Simulation summary

When one impact of a neutral 25 eV Ne atom on Si0.5Ge0.5(100)-(2×1), with one Cl on each dimer atom (incident along the normal, aimed at a point 0.1 Å from the highest Si atom, on a line that passes 0.64 Å from Cl 1.9 Å above the top and 0.10 Å from Si at the top, slab at 0 K, depths below the host's highest atom, negative above it) is calculated with r2SCAN molecular dynamics (remark: one trajectory, not a mean), the depth of the impinging particle after 0.8 fs of simulation time is -5.06 Å, the depth of the impinging particle after 5 fs of simulation time is -4.41 Å, the depth of the impinging particle after 9.3 fs of simulation time is -3.76 Å, the depth of the impinging particle after 14 fs of simulation time is -3.13 Å, the depth of the impinging particle after 16.5 fs of simulation time is -2.90 Å and the depth of the impinging particle after 22.2 fs of simulation time is -2.66 Å.

When one impact of a neutral 50 eV Ar atom on (2×1)-reconstructed silicon (100) surface with one fluorine atom bonded to each dimer atom (normal incidence, aimed 0.1 Å from the highest Si atom, on a line passing 0.59 Å from an F 1.5 Å above the top and 0.10 Å from an Si at the top, slab at 0 K, depths below the host's highest atom, negative above it) is calculated with r2SCAN molecular dynamics (remark: one trajectory, not a mean), the depth of the impinging particle after 0.8 fs of simulation time is -4.69 Å, the depth of the impinging particle after 5 fs of simulation time is -4.04 Å, the depth of the impinging particle after 9.2 fs of simulation time is -3.39 Å, the depth of the impinging particle after 13.6 fs of simulation time is -2.75 Å, the depth of the impinging particle after 16.7 fs of simulation time is -2.37 Å and the depth of the impinging particle after 19.1 fs of simulation time is -2.14 Å.

We ran r2SCAN molecular dynamics on one impact of a neutral 25 eV Ar atom on hydroxylated m-HfO2(-111) (2.3 terminal + 2.3 bridging OH nm⁻²) after 4.6 nm⁻² OH → Cl exchanges (0° off-normal, 0 K slab, initial line of flight 0.71 Å from Cl (1.5 Å above z = 0) and 0.86 Å from Hf (0.8 Å below), depth z positive into the slab from the outermost host atom) (remark: one trajectory, not a mean) and found that its depth of the impinging particle after 1.2 fs of simulation time is -5.08 Å, its depth of the impinging particle after 7.1 fs of simulation time is -4.43 Å, its depth of the impinging particle after 13 fs of simulation time is -3.79 Å, its depth of the impinging particle after 19 fs of simulation time is -3.17 Å, its depth of the impinging particle after 24.2 fs of simulation time is -2.74 Å and its depth of the impinging particle after 27.2 fs of simulation time is -2.55 Å.

When one impact of a neutral 25 eV Ar atom on TiN(111), with a full layer of NH in the places of the next N (polar angle 0°, incoming line 1.44 Å from H (1.0 Å above top) and 1.54 Å from H (1.0 Å above top), 0 K substrate, depths below the host's highest atom, negative above it) is calculated with r2SCAN molecular dynamics (remark: one trajectory, not a mean), the depth of the impinging particle after 65.3 fs of simulation time is -0.42 Å, the depth of the impinging particle after 107.3 fs of simulation time is -1.66 Å, the depth of the impinging particle after 123.8 fs of simulation time is -2.30 Å, the depth of the impinging particle after 138.8 fs of simulation time is -2.91 Å and the depth of the impinging particle after 168.3 fs of simulation time is -4.15 Å.

When one impact of a neutral 25 eV Ar atom on α-cristobalite SiO2(101) with 4.9 single silanols per nm² (0° off-normal, 0 K slab, initial line of flight 0.60 Å from H (0.1 Å above z = 0) and 1.31 Å from O (0.3 Å below), depth z positive into the slab from the outermost host atom) is calculated with r2SCAN molecular dynamics (remark: one trajectory, not a mean), the depth of the impinging particle after 1.2 fs of simulation time is -2.99 Å, the depth of the impinging particle after 7.1 fs of simulation time is -2.34 Å, the depth of the impinging particle after 13 fs of simulation time is -1.70 Å, the depth of the impinging particle after 19 fs of simulation time is -1.08 Å, the depth of the impinging particle after 22 fs of simulation time is -0.79 Å and the depth of the impinging particle after 26 fs of simulation time is -0.45 Å.

When one impact of a neutral 25 eV Ar atom on β-Si3N4(0001) with 6.0 NH2 and 6.0 NH per nm² (incident along the normal, on a line that passes 1.55 Å from H 0.1 Å above the top and 0.40 Å from H 0.8 Å below the top, slab at 0 K, depths below the host's highest atom, negative above it) is calculated with r2SCAN molecular dynamics (remark: one trajectory, not a mean), the depth of the impinging particle after 37.1 fs of simulation time is 0.54 Å, the depth of the impinging particle after 54.4 fs of simulation time is 1.05 Å, the depth of the impinging particle after 91.4 fs of simulation time is 0.70 Å, the depth of the impinging particle after 119.8 fs of simulation time is -0.28 Å, the depth of the impinging particle after 160.8 fs of simulation time is -2.03 Å and the depth of the impinging particle after 186.6 fs of simulation time is -3.21 Å.

We ran r2SCAN molecular dynamics on one impact of a neutral 5 eV H atom on clean W(110) (normal impact, in-plane distance from the aim point 0.87 Å for outermost-layer W and 0.84 Å for W at depth 2.1 Å, sample at 0 K, depths referenced to the topmost host atom, negative outward) (remark: one trajectory, not a mean; leaves out the loss to the electrons, which may be larger) and found that its depth of the impinging particle after 9.5 fs of simulation time is -0.42 Å, its depth of the impinging particle after 11.5 fs of simulation time is -0.42 Å, its depth of the impinging particle after 16.7 fs of simulation time is -1.20 Å, its depth of the impinging particle after 21.9 fs of simulation time is -2.26 Å, its depth of the impinging particle after 29.7 fs of simulation time is -3.18 Å and its depth of the impinging particle after 35.8 fs of simulation time is -3.66 Å.

When one impact of a neutral 25 eV Xe atom on clean Cu(111) (normally incident on a substrate at 0 K, aimed 0.1 Å off the outermost copper atom, along a line 0.10 Å from top-layer copper and 1.36 Å from copper 2.1 Å beneath the top, depths from the outermost substrate atom, negative on the vacuum side) is calculated with r2SCAN molecular dynamics (remark: one trajectory, not a mean), the depth of the impinging particle after 1.3 fs of simulation time is -4.37 Å, the depth of the impinging particle after 11.6 fs of simulation time is -3.75 Å, the depth of the impinging particle after 22.3 fs of simulation time is -3.10 Å, the depth of the impinging particle after 33 fs of simulation time is -2.45 Å, the depth of the impinging particle after 44.2 fs of simulation time is -1.81 Å and the depth of the impinging particle after 49.4 fs of simulation time is -1.56 Å.